crystal; case; theory; remark; result
As vacancy near the heterointerface of In0.5Al0.5As grown pseudomorphically on In0.5Ga0.5As(001); in the In0.5Al0.5As, 5.1 Å away from interface 1, site bonded to 2 aluminum and 2 indium atoms; HSE06; "one site in one model; one charge is only metastable; the defect moves or rebonds away from this site; includes a wider rearrangement of the stack; not converged with the cell's size; this method missed its lab check"; "vertical charge transition level above the In0.5Ga0.5As VBM (charge -2 → -3) 1.40 eV; relaxation energy after the vertical transition from charge -2 to -3 0.29 eV; vertical charge transition level above the In0.5Ga0.5As VBM (charge -3 → -2) 0.84 eV; relaxation energy after the vertical transition from charge -3 to -2 0.26 eV; ΔQ (-2/-3) 6.1 amu^½ Å"
polar orthorhombic (Pca21) ZrO2 with Sc on 3.12% of the cation sites and V on 3.12% of the cation sites; stress-free, one quasi-random Zr30ScVO64 cell, uniform polarization reversal with oxygen crossing the cation planes, through Pbcm; HSE06 on r2SCAN+rVV10 geometries; not checked against measurements; switching barrier Eb 162.2 meV per formula unit
otherwise H-terminated Ge(001)-(2×1) with one Ga atom as the dimer partner of the first atom; reaction Cl* + H* → HCl(g) (recombinative desorption) at neighbouring atoms of two dimers in one row (Ge-Cl and Ge-H), no Ga–H bond, A = 2.56 nm²; RPBE//r2SCAN+rVV10; not checked against measurements; net reaction energy to the desorbed, separated products 1.48 eV
gas-phase dissociative ionization e⁻ + MgCl(NEtMe) → MgCl⁺ + NEtMe + 2 e⁻; -; PBE0-D3(BJ)//ωB97X-D3(BJ); not checked against measurements; thermochemical reaction threshold ΔE(0 K) 10.55 eV